First-principles data

Cd2SnSiP4 (Ama2, #40) by DFT-r2SCAN -> calculated bandgap 0.00 eV
WPt6Au (P4/mmm), Ga substituting for Au, 1 in 4 by DFT-HSE06 -> DOS within ~0.4 eV of E_F 0.423 states/eV per atom
Co3Sn2 (R-3m, #166), neutral Co_Sn center (6-fold site), Co-rich case, periodic cell with 30 atoms by MACE-MPA-0 (machine-learned potential) -> formation energy 1.20 eV
IrAsTe (Pca21) by MACE-MPA-0+D3(BJ) (machine-learned potential) -> E_form -0.47 eV/atom
CaZnAsH (R-3m, #166) by PET-OMat-S (machine-learned potential) (remark: without LO-TO splitting) -> highest Γ-point phonon frequency 1252 cm^-1
Rh5NiAl4 (P4/mmm) by DFT-PBEsol -> transverse acoustic velocity v_T in polycrystalline form 3.446 km/s, Debye characteristic temperature from elastic data 487.5 K
Mg3V2O8 (R-3m, #166), S_O center (3-fold site), 1-in-32 replacement by DFT-r2SCAN -> calculated width of the largest electronic gap close to E_F 2.479 eV, calculated energy gap between occupied and unoccupied states 2.479 eV; vs experimental value: undoped Mg3V2O8 (Cmce): optical gap 3.85 eV (fundamental absorption boundary, optical absorption)
Ag4Au4Al (Cm, #8) by AM05 -> calculated bandgap 0.00 eV
InGa4Al2As7 (R3m, #160), neutral Al_Ga center (site 4 of 4), 42-atom host supercell by DFT-HSE06 -> calculated width of the largest electronic gap close to E_F 1.142 eV, calculated energy gap between occupied and unoccupied states 1.142 eV
CsLaTe2 (P63/mmc), neutral Te interstitial, 32-atom cell, from the pure elements by DFT-HSE06 (remark: doubtful: it includes the strain energy of another functional's geometry) -> formation energy 1.09 eV
InAl4BAs6 (P3m1), Sn substituting for In, 1 in 4 by MACE-MPA-0 (machine-learned potential) -> ΔE_sub 0.31 eV
CsRb3Cd2Sn2 (Pm, #6), neutral V_Sn center (8-fold site), 32-atom host supercell by vdW-DF-C09 -> maximum site-projected spin moment 0.000 μ_B
Sc8Pd4AgHgIn2 (P2/m, #10) by SevenNet-l3i5 (machine-learned potential) -> mean atomic volume 20.1 Å³ per atom
Zr3TaSe8 (R-3m), sheet, 2 layers by HSE06+D3(BJ) -> DOS within ~0.2 eV of E_F 0.320 states/eV per atom
ZrPt2Si2 (P4/nmm, #129) by r²SCAN-L (remark: doubtful: it includes the strain energy of another functional's geometry) -> E_form -0.80 eV/atom
TiFeCuAl (F-43m, #216) by DFT-r2SCAN (remark: doubtful: it includes the strain energy of another functional's geometry) -> E_form -0.21 eV/atom